DFT results

[r2SCAN with a full core hole] amorphous oxide with a metal composition of In:Ga:Zn = 1:2:1, O atom (neighbours Ga at 1.89 Å (which has 5 O), In at 2.10 Å (5 O), In at 2.18 Å (6 O)), defect-free quenched configuration #2, spectral broadening 1 eV, measured ZnO peak used as the energy calibration standard (remark: such values missed their lab check; a learned potential made the glass): O K-edge absorption threshold (taken at a cross-section of 0.25 Mb) = 531.29 eV, E_centroid (O K-edge XAS, 528–548 eV) = 538.63 eV, energy of the 1st of 3 peaks in the oxygen K-edge X-ray absorption spectrum = 533.6 eV, O K-edge photoabsorption peak location (no. 2 of 3) = 535.8 eV, O K-edge XANES peak position (peak 3 of 3) = 541.7 eV
[rev-vdW-DF2] elementary step N2H4* + F* ⟶ NH2NH* + HF* on F-precovered Mo(110) at 7.1 F per nm², 1.12 nm² surface supercell (remark: the layer rearranges into a higher form than its reference, and a lower one may exist): r(N···H) of the scissile bond in the transition structure = 1.53 Å, H–F distance in the transition state, forming bond = 1.03 Å, absolute value of the transition-state imaginary frequency, frozen slab = 79 cm^-1, net QTAIM charge on the adsorbate in the transition state = -0.49 e, ZPE correction to the forward barrier = -0.10 eV